DFT results

With r2SCAN, we obtain for the (110) surface plane of BaPtIn$_{2}$ in Cmcm (thickness t = 8.4 Å) an electron work function of 3.5 eV. With MACE-MPA-0 (machine-learned potential), we obtain for the (010) surface plane of Pb$_{3}$SnS$_{4}$ in C2/m (thickness t = 6.2 Å) a specific surface energy of 0.4 J/m². Calculations on the (100) surface of Mn2Pt5Zn in Pbam (5.4 Å film) with PBEsol (remark: doubtful) yield a D(E) averaged from about 0.2 eV below to about 0.2 eV above E$_{F}$ of 0.736 states/eV per atom. With MACE-MPA-0 (machine-learned potential), we obtain for ordered InP$_{0.8}$Sb$_{0.2}$ in I$\bar{4}$ a bulk elastic modulus of 62 GPa. With PBEsol, we obtain for Hf2ZrIn3 in Cmmm a bulk elastic modulus of 107 GPa. With r2SCAN, we obtain for the (110) surface plane of Rb$_{2}$LiAlH$_{6}$ in Fm$\bar{3}$m (thickness t = 5.6 Å) a specific surface energy of 0.4 J/m². With optPBE-vdW, we obtain for the (001) surface plane of Pd$_{2}$In in Pnma (thickness t = 16.5 Å) a computed electronic band gap of 0.0 eV. Calculations on a neutral vacant Y site (site 1 of 2) in YScN$_{2}$ in Pmmm (relative to the pure elements, supercell of 24 atoms) with MACE-MPA-0+D3(BJ) (machine-learned potential) yield a formation enthalpy of 8.5 eV. Calculations on Cu$_{4}$Mg$_{2}$SiGeSe$_{8}$ in Amm2 with r2SCAN yield an atomic volume of 22 Å³ per atom. Calculations on a neutral vacant Cu site in CuAuF$_{5}$ in C2/c (28-atom supercell) with PBEsol+DMFT yield a long-time d-shell moment in the paramagnet (maximum over sites) of 0.968 Bohr magnetons and a largest unscreened (instantaneous) d-shell local moment of 0.990 Bohr magnetons. Calculations on a neutral vacant S site in LiTlSSe in I2$_{1}$2$_{1}$2$_{1}$ (32-atom supercell) with PBE0+SOC yield a computed largest energy gap near the Fermi level of 2.233 eV and a computed gap between the highest occupied and lowest unoccupied levels of 2.233 eV. With r2SCAN, we obtain for ordered CdSe$_{0.6}$Te$_{0.4}$ in R3m an atomic volume of 31 Å³ per atom. With r2SCAN, we obtain for MnP-type molybdenum monoarsenide in Pnma a unit-cell edge length a of 6.039 angstrom, a cell length b of 3.380 angstrom, a unit cell dimension c of 6.373 angstrom, a density of 8.724 g cm⁻³, a mean nearest-neighbor separation of 2.538 angstrom and an average distance from As to its 8 nearest neighbors of 2.693 angstrom. With LDA, we obtain for In-site Pb (4-fold site) in InBr$_{2}$ (indium(II) bromide) in Pnna (site fraction 1/16) a substitutional energy of 1.1 eV. With HSE06+BSE, we obtain for an isolated sheet of GeTe (germanium(II) telluride) in P3m1 (2 ML) a binding energy of the lowest zero-momentum exciton of 0.370 eV and a lowest bright exciton energy of 1.604 eV. With BEEF-vdW, we obtain for the (100) surface of Ti2Bi in I4/mmm (10.2 Å film) an electron work function of 4.1 eV. Calculations on Hg_Ag in SnAg2BeTe4 in No. 121 (1 of 8 replaced) with r2SCAN yield a substitutional energy of 0.1 eV. Calculations on CaAg2Zn2 in I4/mmm with PBEsol yield a lowest zone-center optical phonon frequency (negative if imaginary) of 89.27 cm^-1. With LDA, we obtain for a (0001) film of NbCo3 (about 14 Å thick) a magnetization M of 0.3 μB per atom. With r2SCAN, we obtain for Fe3Co8Ga5 in R-3m a D(E) averaged from about 0.4 eV below to about 0.4 eV above E$_{F}$ of 0.478 states/eV per atom, a spin polarization P close to the Fermi level of -13.79 % and a maximum atom-resolved spin moment of 2.995 Bohr magnetons. With LDA, we obtain for a neutral vacant Ti site (site 1 of 3) in MgTi$_{5}$Ni$_{6}$ in C2/m (24-atom supercell) a D(E) averaged from about 0.4 eV below to about 0.4 eV above E$_{F}$ of 0.970 states/eV per atom. With r2SCAN+rVV10, we obtain for a neutral Ni vacancy (site 2 of 5) in Ni5Cu7 in Pmm2 (48-atom cell) a D(E) averaged from about 0.4 eV below to about 0.4 eV above E$_{F}$ of 0.735 states/eV per atom, a spin polarization P close to the Fermi level of -48.04 %, a total spin moment m$_{s}$ of the cell of 9.127 Bohr magnetons and a maximum atom-resolved spin moment of 0.659 Bohr magnetons. Calculations on As-site Al in PtPd$_{5}$As in P4/mmm (site fraction 1/4) with PBEsol+DMFT yield a long-time d-shell moment in the paramagnet (maximum over sites) of 0.049 Bohr magnetons and a largest unscreened (instantaneous) d-shell local moment of 0.743 Bohr magnetons. Calculations on a neutral Cr vacancy in Hf2TiCrN4 in I-4m2 (32-atom cell, from the pure elements) with r2SCAN (remark: doubtful) yield a formation enthalpy of -0.4 eV.